spinel cadmium aluminum selenide | r2SCAN | ρ_calc 4.99 g/cc | energy above the lowest-energy combination of other phases 58 meV/atom | cohesion energy 3.54 eV per atom [measured: density = 5.13 g/cm³ (spinel, metastable high-pressure phase, X-ray density)]
TaS₂Br₂ (space group P1̄) | HSE06+D3 | calculated VBM–CBM gap 2.35 eV
GaAs containing 10^20.65 Be atoms/cm³, grown at 900 °C and anion richness 0.7 (0 = anion-poor, 1 = anion-rich) | VASP (PBEsol with hybrid band edges) (remark: in holes, at the solubility limit) | log10 of the maximum achievable doping in cm⁻³ 20.26
Be₂ZnO₃ (space group Cc) | r2SCAN | modulus of rigidity 105 GPa | modulus of elasticity 266 GPa
Li₂TeO₄ (lithium tellurate) (space group C2/c), element: Li, temperature: 600, vacancies: 2 | PET-MAD corrected by r2SCAN, by classical dynamics (remark: perhaps an upper limit) | log₁₀ D*(Li) (value or upper bound, 600 K, 2% Li vacancies, MD with a DFT-corrected MLIP) -6.68 cm²/s
Sr2MnSbO6 (space group I4/m) | r2SCAN+U | formation energy per atom -2.53 eV per atom
Al₆Sc₂H (space group Imm2) | r2SCAN | volume 15.5 Å^3/atom
TiAlLiO₄ (space group Imma) | r2SCAN | modulus of rigidity 93 GPa | modulus of elasticity 231 GPa
AlN co-doped with 10^16.2 cm⁻³ Mg and 10^19 cm⁻³ In and grown at 700 °C with an anion share of 1 | VASP (PBEsol) | acceptor energy level 0.253 eV
Si: silicon with 1 Ni, 1 P and 2 H added, and 2 Si removed, structure b5b307 | Our DFT code (PBEsol) | energy difference ΔE with respect to the starting configuration -0.39 eV
CoLaSi₂ (space group Cmcm) | r2SCAN | calculated VBM–CBM gap 0.00 eV
NaSbAsF7 (space group P1) | r2SCAN | ρ_calc 3.67 g/cc | energy above the lowest-energy combination of other phases 20 meV/atom | cohesion energy 3.77 eV per atom
PdBaTeO₆ (space group P312) | r2SCAN+rVV10 | magnetic moment 0.00 μB/atom
Pb2SiO5 (space group C2/c) | HSE06 | calculated minimum direct band gap 2.96 eV
Al₄Y₂La (space group Immm) | r2SCAN | formation energy per atom -0.48 eV per atom
BiCa₂Br (space group R3̄m) | r2SCAN+rVV10 | volume 32.2 Å^3/atom
Rh₅Lu₄Sr (space group P4/mmm) | PBE | magnetic moment 0.00 μB/atom
stack of platinum substrate, Co₂ film and Pd₁ capping layer at a strain of −2.5% | PBEsol | E_strain (magnet + cap) 1.20 J/m2
RbPaO3 (space group Pm-3m), (100) surface, another cut | r2SCAN (remark: may be polar) | E_surf 1.37 J/m2
Cu₅Sr (space group P6/mmm), (101̄0) slab | PBE | E_surf 0.94 J/m2
Th₃CsAs₄ (space group R3̄m), (0001) slab, another cut | PBE | E_surf 0.60 J/m2
SnBr₂F₂ (space group P4/mmm), (001) slab | rev-vdW-DF2 | E_surf 0.04 J/m2
Bi₂YO₄Cl (space group P4/mmm) | r2SCAN+D4 | formation energy per atom -2.29 eV per atom
TaS2Cl2 (space group C2/m) | r2SCAN+rVV10 | ρ_calc 4.17 g/cc | energy above the lowest-energy combination of other phases 140 meV/atom | cohesion energy 4.54 eV per atom
BaGe₂ (barium digermanide) (space group P6/mmm), (021) slab | r2SCAN+rVV10 (remark: perhaps lowered by a distortion) | E_surf 0.57 J/m2
SnBaLi₂S₄ (space group I4̄2m) | r2SCAN+rVV10 | formation energy per atom -1.47 eV per atom
CHA-type SiO2 with 12 CH2 bridges | Our DFT code (PBE-D3) | optical index n 1.526 | ε(0) 3.31 | mass density (ρ) 1.43 g/cc
FeSbS (space group P2₁/c) | r2SCAN+rVV10 | magnetic moment 0.00 μB/atom
trimethyl trithioborate (100 °C) | Our DFT code (PBE-D3) | ETS on oxide 0.63 eV | ΔE_rxn on oxide -0.35 eV | log₁₀(selectivity for oxide) -1.96
carbon-doped Al₂₄Ga₂₂In₂N₄₈ subjected to +2% strain | HSE (32% exact exchange) | formation energy relative to the unstrained binary compounds 36 meV per cation
rock-salt ScN (space group Fm-3m) | r2SCAN | calculated VBM–CBM gap 0.33 eV [measured: band gap = 0.9 eV]
SrIrO₃/AO-terminated BaZrO₃ heterostructure at a strain of +0% | HSE06 conduction edge with PBEsol band alignment | n-type SBH 2.31 eV